Simulation summary

compound, symmetry, system, method, configurational energy relative to the ordered P2/m structure containing 67% unlike pairs [meV/atom]
Pt2Cu3Au3, "P2/m, no. 10", "P2/m ordered phase, 53% dissimilar pairs", SevenNet-0 (machine-learned potential), 34.93